Simulation summary

harmonic transition-state theory on optB88-vdW//rev-vdW-DF2 run on reaction MoO2Cl2* + Si* → MoO2Cl* + SiCl* on Mo(110) precovered with 10.7 Si per nm², simulation cell of 1.12 nm² in the surface plane (remark: the same calculation in rev-vdW-DF2 missed its lab check on clean surfaces' barriers; an adsorbed state may be short-lived; the surface itself rearranges; may be too fast, as any rise to the separated fragments isn't counted) finished: log10 of the forward reaction rate per site in s⁻¹ at unit coverages and 200 °C = 4.1, log10 of the forward reaction rate per site in s⁻¹ at unit coverages and 300 °C = 5.6, log10 of the forward reaction rate per site in s⁻¹ at unit coverages and 400 °C = 6.7
harmonic transition-state theory on r²SCAN+rVV10//rev-vdW-DF2 run on the reaction BH2F* → BHF* + H* on Ru(0001) (remark: the same calculation in rev-vdW-DF2 missed its lab check on barriers; a bond is so stretched that an adsorbate may be little more than its pieces; a reactant or product has no intact minimum) finished: decadic logarithm of the forward rate coefficient in s⁻¹ at 200 °C = 12.3, decadic logarithm of the forward rate coefficient in s⁻¹ at 300 °C = 12.4, decadic logarithm of the forward rate coefficient in s⁻¹ at 400 °C = 12.5